compound; space group; system; theory; result
Tl2Ti2O7; #12; using the In2Ti2O7 cell parameters; DD-r2SCANH; theoretical smallest direct gap 4.232 eV
Fe3GaAl2; #123; -; HSE06; theoretical band gap 0.0 eV